DFT results

ScAlO3 (R3c) by r²SCAN => calculated widest band gap in the vicinity of the Fermi level 5.234 eV, calculated E$_{gap}$ (HOMO-LUMO) 5.234 eV
tetragonal scandium indium nitride (ScInN$_2$) (P4/mmm, no. 123), substitutional O on the N site (next to 2 In and 4 Sc), 1 out of 16 by GGA-PBE => ΔE$_{sub}$ -2.60 eV
triclinic hafnium zirconium nitride (HfZrN$_2$) (P$\bar{1}$, no. 2), substitutional Sc on the Zr site, 1 out of 8 by PET-OMat-S (machine-learned potential) => ΔE$_{sub}$ -0.64 eV
rhombohedral As1 Cs1 F6 (R$\bar{3}$, no. 148), (11$\bar{2}$0) facet, d$_{slab}$ = 11.1 Å by MS2 => ionisation energy 9.47 eV
Mo6SnS8 (R-3), neutral Sn-on-Mo antisite, 30-atom cell by GGA-PBE => average outward relaxation of the first-neighbor shell around the defect 0.108 Å, greatest distance moved by any host atom 0.406 Å
tetragonal cesium zirconium arsenide (CsZr$_2$As$_2$) (I4/mmm, no. 139), (100) facet, d$_{slab}$ = 6.8 Å by GGA-PBE => workfunction 2.91 eV
HfNbAlC (P-3m1) by GGA-PBEsol (remark: doubtful: it includes the strain energy of another functional's geometry) => heat of formation -0.69 eV per atom
rhombohedral Cs1 Ge2 I6 K1 (R3m, no. 160) by GGA-PBEsol => average electron effective mass 0.20 m₀